r2SCAN+rVV10//rev-vdW-DF2 predicts that the dissociation step *CoH(PF$_3$)$_3$ → *CoH(PF$_3$)$_2$ + *PF$_3$ on the (110) facet of CoSi$_2$ terminated by both Co and Si (remark: this method puts whole depositions too far uphill) has a reaction energy relative to isolated adsorbed species, without coadsorbate interactions of -0.50 eV.
HISS predicts that interstitial H in the Al$_2$O$_3$/Ge(001) interface region (0.0 Å into the amorphous Al2O3 from interface 2, the lower (001) face of Ge against Al2O3, bonded to 1 O at charge +1, bonded to 1 Ge at charge -1) (remark: one site in one model; shallow levels aren't counted) has a thermodynamically stable charge state across the entire band gap of Ge of 1 e.
BEEF-vdW on rescaled rev-vdW-DF2 geometries predicts that an interstitial nitrogen impurity just beneath the (100) face of molybdenum (the most weakly bound atom of an adsorbed layer of 10.1 N atoms/nm² (8 per cell), with the others left on the surface, most stable site up to 2.15 Å deep) (remark: the same calculation in rev-vdW-DF2 missed its lab check on pure metals) has an energy referenced to nitrogen adsorbed on the surface of 1.43 eV.
hybrid DFT (HSE06) gives C on O's site next to Fe on Ga's site in beta-Ga2O3 (C2/m) (charge +3, spin 2, on the Ga site with 6 O at a mean 2.00 Å and the O site with 3 Ga at a mean 1.87 Å, about Cs symmetry, nucleus: Ga with 5 O at 1.88 to 2.03 Å, 3.52 Å from the atom with the most spin, mean of 2 alike) (remark: the isotropic part lacks core polarization) a smallest-magnitude principal value of the ⁶⁹Ga hyperfine tensor of 6.80 MHz, a gallium-69 hyperfine parameter along the principal axis of second-strongest coupling of 6.96 MHz and a largest-magnitude principal value of the ⁶⁹Ga hyperfine tensor of 8.90 MHz.
r2SCAN molecular dynamics gives one impact of a neutral 25 eV Ne atom on F-modified Si(100) (13.5 F nm⁻² added to the bare p(2×2) buckled-dimer reconstruction) (incident along the normal, aimed at a point 0.1 Å from the highest Si atom, on a line that passes 1.30 Å from F 0.8 Å above the top and 1.50 Å from F 0.6 Å above the top, slab at 0 K) (remark: not checked against measurements; one trajectory, not a mean) a number of the slab's original bonds that stay broken between surviving atoms after relaxing of 3 and a number of new bonds in the slab between the atoms that remain, after relaxing of 2.
r2SCAN+rVV10 gives the reaction Cl(g) → Cl(surface) on Cl/O/W(110) (3.5 Cl nm⁻² adsorbed after ½ ML O in threefold hollows with 2×1 order) (1.13 nm² cell) (remark: this method missed its lab check) a coverage-averaged reaction energy, 0 → this coverage of -3.96 eV.
HSE06-D3(BJ)//r2SCAN+rVV10 gives the reaction Y* + 3 F* + pyridine(g) → Y vacancy + YF3(py)(g) (py = pyridine) at a top Y atom (originally bonded to 3 O and 3 F) on fluorinated bixbyite Y$_2$O$_3$(111) with 3.1 F/nm² (1.94 nm² cell) (remark: not checked against measurements) an energy of the overall reaction per atom removed of 7.08 eV.
hybrid DFT (HSE06) gives tetragonal (P42/nmc) Hf0.25Zr0.75O2 with Al on 6.25% of the cation sites and compensating vacancies on 1.56% of the O sites (stress-free, one quasi-random Zr23Hf7Al2O63 cell) (remark: not checked against measurements) a calculated band gap (counting any defect levels) of 5.5 eV.
r2SCAN + defect scattering theory gives a complex of an O interstitial and an Al vacancy defect (O$_\text{i}$–Vac$_\text{Al}$) in Al$_4$Ca (I4/mmm, tetragonal) (vacancy on the 4d Al site) (remark: not checked against measurements) an isotropic average of the dilute-limit defect resistivity per at.% of 37.0 μΩ cm per at.%, a specific residual resistivity along the a axis (dilute limit) of 22.5 μΩ cm per at.% and a c-axis residual resistivity per atomic percent in the dilute limit of 66.0 μΩ cm per at.%.
rev-vdW-DF2//r2SCAN+rVV10 predicts that SiMe3(NMe2) adsorbed on Ge(111), with one H on each top Ge atom (coverage 0.80 per nm², intact) (remark: not checked against measurements) has an adsorption energy, defined as E(adsorbate/surface) − E(surface) − E(free adsorbate) of -0.40 eV.
RPBE//rev-vdW-DF2 gives adsorbed CH$_3$CNCH$_2$ on θ-CuAl$_2$(101) with mixed Al/Cu termination (remark: the same calculation in rev-vdW-DF2 missed its lab check) a ΔE$_f$ (vs. CH$_4$(g), NH$_3$(g), H$_2$(g)) of 4.53 eV.
rev-vdW-DF2 predicts that O* on Rh(111) with 6.0 pre-adsorbed P* per nm² (1.01 nm² cell) has a smallest bond length between O of the adsorbate and P of the surface of 1.48 Å.
DFT (r2SCAN) predicts that an In atom (bonded to 6 O; 2.73 Å from the defect) at interstitial H (charge -1; as a hydroxyl; nearest metals In at 2.5 Å, In at 2.6 Å, In at 2.7 Å, In at 2.9 Å and In at 3.0 Å) in a-In$_2$O$_3$ (remark: not checked against measurements; a learned potential made the glass; it may ionize in a larger cell; metals trap two of the electrons, and in HSE06 such forms are almost never as stable as charge +1; without the cell's charged background, about 0.2 eV higher per unit of positive charge; with the core hole its sign may differ) has an initial-state In 1s core-level binding energy shift relative to the In average in the defect-free film of -0.47 eV and a change in the atom's initial-state In 1s binding energy on introducing the defect of -0.10 eV.
LAK on r2SCAN geometries predicts that an O atom (bonded to 2 Ga and 1 Zn; 2.61 Å from the defect) at an O vacancy holding one H (charge +1; as H on metal; the missing O was bonded to 2 Ga and 1 Zn; nearest metals Ga at 1.8 Å, Ga at 2.2 Å, Zn at 2.4 Å, Ga at 2.9 Å and Ga at 3.1 Å) in amorphous Ga-Zn-O with Ga:Zn = 5:1 (remark: such values missed their lab check; a learned potential made the glass) has a ¹⁷O quadrupole coupling constant (C_Q) of 3.17 MHz.
r2SCAN with semicore states gives a Ga atom (bonded to 4 O at 1.79 to 1.90 Å) in amorphous mixed oxide of indium, gallium and zinc in the atomic proportions 3:2:1 (defect-free, quenched sample 4) (remark: such values missed their lab check; a learned potential made the glass) a ⁷¹Ga QCC (C_Q) of 23.9 MHz.
r2SCAN+rVV10 gives the etch step (*C)2CH2 + H(g) → (*C)CH3 + *C• (H• breaking the C-C back bond; once the site has reacted with 1 H2) on C(111):H diamond surface, one H per top C atom (0.88 nm² cell) (remark: its electronic state is in doubt) a zero-point correction to ΔE$_r$, infinitely separated reactants to product of 0.24 eV.
DFT (r2SCAN) gives interstitial Cr in amorphous InGaZnO$_4$ (charge +3, mean over cells) (remark: a learned potential made the glass) a Bader atomic charge of Cr at the TS of the hop of 1.79 e, a total spin moment at the transition state (TS) of the hop of 3 μB, a d$_{min}$(Cr–X), X = any atom, migration saddle point of 1.78 Å and a transition-state strain energy of the glass matrix for migration of 6.87 eV.
r2SCAN+rVV10//rev-vdW-DF2 predicts that transfer of one H atom from adsorbed cyclo[CH$_2$CH$_2$CH$_2$CH$_2$CH] to the surface, giving cyclo[CH$_2$CH$_2$CH$_2$CHCH]*, on the aluminum-terminated (100) facet of NiAl (remark: not checked against measurements) has a reaction energy relative to isolated adsorbed species, without coadsorbate interactions of -0.48 eV.
hybrid DFT (HSE06) predicts that Ga on Al's site next to a vacancy of O in θ-Al2O3 (C2/m) (charge -1, spin 1/2, on the Al site with 4 O at a mean 1.77 Å and the O site with 3 Al at a mean 1.79 Å, about C1 symmetry, nucleus: Al with 5 O at 1.89 to 2.05 Å, with the most spin) has a Voronoi spin population of the atom of 0.280 electrons, a spin-up minus spin-down s occupation in the atom's PAW sphere of 0.069 electrons, a p contribution to the site's PAW-sphere spin magnetisation of 0.053 electrons and a d-orbital spin population in the atom's PAW sphere of 0.010 electrons.
r2SCAN with semicore states predicts that an O atom (bonded to 1 In, 1 Ga and 2 Zn at 1.85 to 2.09 Å) in amorphous mixed oxide of indium, gallium and zinc in the atomic proportions 1:1:4 (defect-free, quenched sample 6) (remark: such values missed their lab check; a learned potential made the glass) has a ¹⁷O quadrupole coupling constant (C_Q) of 2.29 MHz.
HSE06-D3(BJ)//r2SCAN+rVV10 with a ωB97M-V cluster correction predicts that the reaction N-Ta(NH2)2(NMe2)2* + NH3 → N-Ta(NH2)3(NMe2)* + HNMe2 (co-reactant's ligand exchange; following N-H* + Ta(NMe2)5 → N-Ta(NMe2)4* + HNMe2 and then N-Ta(NMe2)4* + NH3 → N-Ta(NH2)(NMe2)3* + HNMe2 and then N-Ta(NH2)(NMe2)3* + NH3 → N-Ta(NH2)2(NMe2)2* + HNMe2; the grafted Ta is bonded to one NH of the surface) on (0001)-oriented beta-Si$_3$N$_4$ with surface concentrations of 6.0 NH$_2$/nm2 and 6.0 NH/nm2 (1.50 nm² cell) (remark: r2SCAN+rVV10 missed its lab check on barriers) has an E$_a$ (from the adsorbed state) of 0.93 eV, a ΔE‡ relative to separated reactants of 0.51 eV and a backward activation energy from the adsorbed product complex of 0.40 eV.
RPBE on r2SCAN geometries predicts that a Rh interstitial (Rh$_\text{i}$) in ZrB$_2$ (P6/mmm, hexagonal) (remark: not checked against measurements; may not be converged with the cell's size; it pushes an atom of B off its site) has a Rh defect formation energy (reference: elemental bulk Rh) of 7.23 eV.
DD-r2SCAN predicts that a Pt atom occupying an In lattice site (Pt$_\text{In}$) in cubic InP (F-43m, cubic) (in its lowest form at each charge) (remark: the spin is unsure) has an isotropic elastic dipole in charge state 0 (positive for lattice expansion) of -5.9 eV.
HSE06-D3(BJ)//r2SCAN+rVV10 with a ωB97M-V cluster correction gives the reaction CH3* + H* → CH4(g) (recombinative desorption) at the two atoms of one dimer (Ge-CH3 and Sn-H) on otherwise H-covered Ge(001)-2×1 (2.56 nm² cell) (remark: r2SCAN+rVV10 missed its lab check on barriers; the surface rearranged as it relaxed) an activation energy E$_a$ of 2.35 eV and a backward barrier from the adsorbed products of 1.76 eV.
binary-encounter-Bethe (BEB) theory on G0W0 levels//ωB97X-D3(BJ) predicts that gaseous Sn(NHMe)4 (name: tetrakis(methylamido)tin) (remark: not checked against measurements) has a total cross section for ionization by electron impact at 70 eV of 27.4 Å², a total cross section for ionization by electron impact at 100 eV of 26.5 Å², a total cross section for ionization by electron impact at 200 eV of 20.9 Å², a total cross section for ionization by electron impact at 500 eV of 12.1 Å² and a total cross section for ionization by electron impact at 1000 eV of 7.33 Å².
DFT (r2SCAN) predicts that Zn migration by the vacancy mechanism in RuSi (Pm-3m) (on Ru's site, paired with a vacancy of Ru) (remark: not checked against measurements; an upper bound; activation energies built on it missed their lab check) has a migration barrier in all three dimensions of 3.80 eV and a highest saddle-point energy for solute jumps, relative to the most stable solute–vacancy pair of 1.14 eV.
r2SCAN with semicore states gives an O atom (bonded to 2 In and 2 Zn at 2.08 to 2.14 Å) in amorphous mixed oxide of indium, gallium and zinc in the atomic proportions 5:1:6 (defect-free, quenched sample 5) (remark: such values missed their lab check; a learned potential made the glass) a ¹⁷O quadrupole coupling constant (C_Q) of 3.92 MHz.
DFT (r2SCAN) gives an In atom (with a share of the trapped electrons; neighbours O at 2.20, 2.29, 2.30, 2.37 and 2.38 Å; nearest metal Ga at 2.80 Å; 2.0 Å from the defect) at an O vacancy with one H 3.3 Å away (charge -1; as H on metal; the missing O was bonded to 2 Ga and 1 Zn; the metals nearest to the vacant site are Ga at 1.6 Å, In at 2.0 Å, Ga at 2.2 Å, Zn at 3.3 Å and In at 3.7 Å) in amorphous mixed oxide of indium, gallium and zinc in the atomic proportions 10:1:1 (remark: a learned potential made the glass; it may ionize in a larger cell; metals trap two of the electrons, and in HSE06 such forms are almost never as stable as charge +1; includes a lasting rearrangement of the glass) a n$_s$(defect) − n$_s$(no defect) within the same atom's sphere of 0.10.
optB86b-vdW on r2SCAN geometries predicts that vanadium diffusion by exchange with a vacancy in MoSi$_2$ (I4/mmm, tetragonal) (on Mo's site, paired with a vacancy of Mo) (remark: not checked against measurements; an upper bound; activation energies built on it missed their lab check) has an E$_m$ in the (001) plane of 5.88 eV, an upper bound on the barrier to 3D long-range migration, E$_m$ of 8.11 eV and a highest saddle-point energy for solute jumps, relative to the most stable solute–vacancy pair of 5.37 eV.
HSE06-D3//r2SCAN+rVV10 predicts that dicobalt hexacarbonyl tert-butylacetylene adsorbed on bare Si0.5Ge0.5(100), with buckled dimers (p(2×2)) (coverage 0.41 per nm², intact) (remark: the same calculation in r2SCAN+rVV10 missed its lab check; partly dissociated, with a bond stretched by over 18%; one random arrangement of the alloy) has an adsorption energy, defined as E(adsorbate/surface) − E(surface) − E(free adsorbate) of -3.05 eV.
LAK on r2SCAN geometries predicts that an O atom (bonded to 1 In and 3 Zn at 1.95 to 2.14 Å) in amorphous In-Zn-O with In:Zn = 1:2 (defect-free, quenched sample 7) (remark: such values missed their lab check; a learned potential made the glass) has a ¹⁷O quadrupole coupling constant (C_Q) of 2.24 MHz.
ωB97X-D3(BJ) predicts that gaseous La(NCO)3 (name: tris(isocyanato)lanthanum) has a zero-point energy correction of 1.043 eV.